Q: What does BEEF-vdW give for CuZn2AlTe4 (No. 121)?
A: The net magnetic moment is 0.00 μB/atom.

Task: estimate the DFT-r2SCAN result for CaBeB4O8 (P21).
Answer: net magnetic moment 0.00 μB/atom

Task: estimate the DFT-r2SCAN result for V3Fe5Zn2 (No. 129) (remark: the magnetic order is undecided).
Answer: net magnetic moment 0.00 μB/atom

Q: What does DFT-r2SCAN give for SrTeF6 (No. 43)?
A: The net magnetic moment is 0.00 μB/atom.

Task: estimate the r2SCAN+rVV10 result for SnSF2 (No. 1).
Answer: net magnetic moment 0.00 μB/atom

Task: estimate the DFT-r2SCAN result for La2Co4Cu5Ag (No. 12) (remark: the magnetic order is undecided).
Answer: net magnetic moment 0.48 μB/atom

Q: What does r2SCAN+U give for LiCoMn3O8 (No. 198)?
A: The net magnetic moment is 0.69 μB/atom.

Q: What does DFT-r2SCAN give for Cr2Au2C (No. 164)?
A: The net magnetic moment is 0.00 μB/atom.

Measurements on NdFe10Si2 (ThMn12 type, I4/mmm) find a saturation moment per atom of 1.27 μB (293 K).
Task: estimate the DFT-r2SCAN result for NdFe10Si2 (No. 71) (remark: 4f moments left out).
Answer: net magnetic moment 1.88 μB/atom

Task: estimate the r2SCAN+U result for SrFe2O4 (P21).
Answer: net magnetic moment 0.00 μB/atom

Task: estimate the DFT-PBEsol result for Y2CdTi2S7 (No. 12).
Answer: net magnetic moment 0.00 μB/atom

Task: estimate the DFT-r2SCAN result for Co7Ge (No. 200).
Answer: net magnetic moment 1.57 μB/atom

Q: What does DFT-r2SCAN give for Fe3N3H2 (No. 8)?
A: The net magnetic moment is 0.00 μB/atom.

Q: What does DFT-r2SCAN give for Na3HfRuO6 (No. 167)?
A: The net magnetic moment is 0.00 μB/atom.

Task: estimate the DFT-r2SCAN result for Zn2WO5 (C2).
Answer: net magnetic moment 0.00 μB/atom

Q: What does DFT-r2SCAN give for Ti3CoC4 (Cmmm)?
A: The net magnetic moment is 0.00 μB/atom.

Q: What does HSEsol give for RbK2NbSe4 (No. 121)?
A: The net magnetic moment is 0.00 μB/atom.

Task: estimate the DFT-r2SCAN result for CuF (Cmcm).
Answer: net magnetic moment 0.00 μB/atom

Task: estimate the DFT-r2SCAN result for Zn2MoSiN4 (No. 8).
Answer: net magnetic moment 0.00 μB/atom

Task: estimate the DFT-r2SCAN result for VRhGa2 (No. 164).
Answer: net magnetic moment 0.00 μB/atom

Q: What does DFT-r2SCAN give for Cs2RbFe2GaO6 (No. 4)?
A: The net magnetic moment is 0.00 μB/atom.

Task: estimate the r2SCAN+rVV10 result for Lu2SnO4 (R-3).
Answer: net magnetic moment 0.00 μB/atom

Task: estimate the DFT-r2SCAN result for HfWRu (No. 216).
Answer: net magnetic moment 0.00 μB/atom

Q: What does DFT-r2SCAN give for CoSi (C2/m)?
A: The net magnetic moment is 0.00 μB/atom.

Task: estimate the r2SCAN+rVV10 result for Ni4AgZn4Al (No. 123) (remark: the magnetic order is undecided).
Answer: net magnetic moment 0.04 μB/atom

Task: estimate the DFT-r2SCAN result for RuO2 (No. 87).
Answer: net magnetic moment 0.00 μB/atom

Q: What does DFT-r2SCAN give for LiCN (No. 63)?
A: The net magnetic moment is 0.00 μB/atom.

Q: What does r2SCAN+U give for Sc2GaTiO5 (No. 12)?
A: The net magnetic moment is 0.00 μB/atom.

Q: What does r2SCAN+rVV10 give for InAl4As5 (No. 82)?
A: The net magnetic moment is 0.00 μB/atom.

Q: What does r2SCAN+U give for Y2Ni2O5 (No. 10)?
A: The net magnetic moment is 0.00 μB/atom.

Task: estimate the DFT-r2SCAN result for Cs2KMnH6 (I4/mmm).
Answer: net magnetic moment 0.40 μB/atom

Q: What does r2SCAN+rVV10 give for Ba3IrO5 (No. 100) (remark: the magnetic order is undecided)?
A: The net magnetic moment is 0.33 μB/atom.